Calculated properties

α-gallium oxide (R-3c, #167), Fe_Ga, Δμi = 0 for all elements, relative to the elemental phases
functional: r²SCAN with HSE06 band edges
remark: not checked against measurements
energy of defect formation with the Fermi level at the gap centre: 1.27 eV
favoured charge state with the Fermi energy at the middle of the band gap: 0.00 e

NF3 adsorbed on Ge(100)-(2×1), with one H on each dimer atom, coverage 0.78 per nm², intact
functional: r²SCAN+rVV10
remark: not checked against measurements; at best metastable, as a reacted form is lower in r2SCAN+rVV10
adsorption energy E_ads (negative = exothermic): -0.19 eV